[r²SCAN] tetragonal intermetallic SrAl₂Sn₂ in I4/mmm: ⟨V_Bader⟩(Sr) = 22.0 Å3, ⟨V_Bader⟩(Al) = 15.1 Å3, ⟨V_Bader⟩(Sn) = 41.2 Å3